Simulation summary

Within r2SCAN, HfTaMn4 (P-3m1) is found to have a resistivity times mean free path along worst axis of 42.6 ×10⁻¹⁶ Ω m².

Ba₂Rh₃AgSn₄ (P4̄m2, #115) was studied in r2SCAN, where its resistivity times mean free path along worst axis equals 46.3 ×10⁻¹⁶ Ω m².

CaPtCd (Pnma, #62) was studied in r2SCAN, where its resistivity times mean free path along worst axis equals 19.5 ×10⁻¹⁶ Ω m².

Within r2SCAN, CoPt₂Zn (Pmmm, #47) is found to have a resistivity times mean free path along worst axis of 14.9 ×10⁻¹⁶ Ω m² and a spin polarisation of current of 38 %.

Within r2SCAN, TiPd₁₂Al₃ (P4/mmm, #123) is found to have a resistivity times mean free path along worst axis of 23.3 ×10⁻¹⁶ Ω m².

Within r2SCAN, V₄Ru₃Ir (Pmmm, #47) is found to have a resistivity times mean free path along worst axis of 8.39 ×10⁻¹⁶ Ω m² and a spin polarisation of current of 43 %.

La₃Pd₇Sb₄ (C2/m, #12) was studied in r2SCAN, where its resistivity times mean free path along worst axis equals 46.1 ×10⁻¹⁶ Ω m².

Within r2SCAN+rVV10, Gd₂SbI₂ (P3̄m1, #164) is found to have a resistivity times mean free path along worst axis of 874 ×10⁻¹⁶ Ω m².

Sc₅Mg₂Rh₂Ag (P4/mbm, #127) was studied in r2SCAN, where its resistivity times mean free path along worst axis equals 29.3 ×10⁻¹⁶ Ω m².

Within r2SCAN, Rh₄ZnGe₂ (P4/mmm, #123) is found to have a resistivity times mean free path along worst axis of 12.2 ×10⁻¹⁶ Ω m².

Within r2SCAN, SrIr₂GaSn (P4/nmm, #129) is found to have a resistivity times mean free path along worst axis of 29.0 ×10⁻¹⁶ Ω m².

La₃YSb₃ (C2, #5) was studied in r2SCAN+rVV10, where its resistivity times mean free path along worst axis equals 30.7 ×10⁻¹⁶ Ω m².

Within r2SCAN, CrFe3Pd12 (P4/mmm) is found to have a resistivity times mean free path along worst axis of 20.5 ×10⁻¹⁶ Ω m² and a spin polarisation of current of 46 %.

Within r2SCAN, Er₂Rh₃Ge₅ (C2/c, #15) is found to have a resistivity times mean free path along worst axis of 39.6 ×10⁻¹⁶ Ω m².

Mg₄In₂Bi (I4̄2d, #122) was studied in r2SCAN, where its resistivity times mean free path along worst axis equals 20.2 ×10⁻¹⁶ Ω m².

CuSc₅Se₄ (I4/m, #87) was studied in r2SCAN, where its resistivity times mean free path along worst axis equals 55.8 ×10⁻¹⁶ Ω m².

Sc₆Ru₅Cu (Immm, #71) was studied in r2SCAN, where its resistivity times mean free path along worst axis equals 11.3 ×10⁻¹⁶ Ω m².

Pt5AgAs (P4/mmm) was studied in r2SCAN, where its resistivity times mean free path along worst axis equals 10.2 ×10⁻¹⁶ Ω m².

Mn₃Ge (Pmmn, #59) was studied in r2SCAN, where its resistivity times mean free path along worst axis equals 23.6 ×10⁻¹⁶ Ω m² and its spin polarisation of current equals -26 %.

Within r2SCAN, Sc2InGa (Pmma) is found to have a resistivity times mean free path along worst axis of 51.4 ×10⁻¹⁶ Ω m².

Within r2SCAN, Ni₃Rh₃Pt (R3̄, #148) is found to have a resistivity times mean free path along worst axis of 9.58 ×10⁻¹⁶ Ω m² and a spin polarisation of current of -8 %.

Pd₈AlSb₂ (C2/m, #12) was studied in r2SCAN, where its resistivity times mean free path along worst axis equals 21.3 ×10⁻¹⁶ Ω m².

Within r2SCAN+rVV10, Ho6CoTe2 (P-62m) is found to have a resistivity times mean free path along worst axis of 42.7 ×10⁻¹⁶ Ω m² and a spin polarisation of current of 33 %.

YbCuW2O8 (P2/c) was studied in r2SCAN, where its resistivity times mean free path along worst axis equals 185 ×10⁻¹⁶ Ω m² and its spin polarisation of current equals -100 %.